- Hf4CN3 (space group P4/mmm), (110) surface, 6.8 Å film: r2SCAN meta-GGA surface energy 1.66 J/m²
- PbSn4S5(100) (space group I4), film 4.6 angstroms in thickness: HSE06 hybrid DFT surface energy 0.18 J/m²
- SrNiAl2 (space group R-3m), (11-20) surface, 12.5 Å film: HSE06 hybrid DFT (remark: doubtful: it includes the strain energy of another functional's geometry) surface energy 1.08 J/m²
- Fe4CoPt2Ni(110) (space group P4mm), film 9.4 angstroms in thickness: DFT (PBEsol) surface energy 2.55 J/m²
- Ta4NbGe3(010) (space group I4/mcm), film 10.1 angstroms in thickness: DFT (PBEsol) surface energy 2.71 J/m²
- FeCo5 (space group P-62m), (10-10) surface, 11.1 Å film: DFT (PBEsol) surface energy 2.85 J/m²
- HgSnS(11-20) (space group P3m1), film 3.9 angstroms in thickness: PET-OMAD-S (machine-learned potential) surface energy 0.32 J/m²
- CuCoS2 (space group R-3m), (11-20) surface, 11.6 Å film: HSE06 hybrid DFT (remark: doubtful: it includes the strain energy of another functional's geometry) surface energy 0.86 J/m²
- Y3Rh2Au3(10-10) (space group P-62m), film 18.5 angstroms in thickness: HISS (remark: doubtful: it includes the strain energy of another functional's geometry) surface energy 1.50 J/m²
- Ag2HgGeSeTe3(010) (space group Cm), film 13.3 angstroms in thickness: vdW-DF2 (remark: doubtful: it includes the strain energy of another functional's geometry) surface energy 0.31 J/m²
- Pt8Ni(001) (space group I4/mmm), film 3.9 angstroms in thickness: PET-OMat-S (machine-learned potential) surface energy 1.88 J/m²
- YRh2B2C(100) (space group I4/mmm), film 5.6 angstroms in thickness: r2SCAN+SOC surface energy 2.11 J/m²
- Rh4Pt5(100) (space group I4/mmm), film 8.2 angstroms in thickness: r2SCAN+D3(BJ)-ATM surface energy 2.64 J/m²
- Ni2CuGe4 (space group R-3m), (0001) surface, 16.2 Å film: BEEF-vdW (remark: doubtful: it includes the strain energy of another functional's geometry) surface energy 0.86 J/m²
- SrMgLaIn(110) (space group P4mm), film 13.9 angstroms in thickness: rVV10 (remark: doubtful: it includes the strain energy of another functional's geometry) surface energy 0.72 J/m²
- Ti4W(001) (space group P2_1/m), film 6.9 angstroms in thickness: DFT (PBEsol) surface energy 2.06 J/m²